According to MEAM (force field), FeCoNi (#44) (biaxial ε∥ = +3%, (001) plane) has an atomic volume of 11.8 Å^3/atom. At the DFT (PBE) level, Hf2SnO6 (#71) shows a ΔEf of -2.76 eV/atom. According to optB88-vdW, Ru2CuAl6 (#12) has an atomic volume of 14.3 Å^3/atom. According to DFT (PBE), Au3In4Sn2 (#164) (+1.5% strain applied along the [0001] axis) has an electronic density of states near the Fermi level (within about 0.2 eV) of 0.372 states/eV per atom.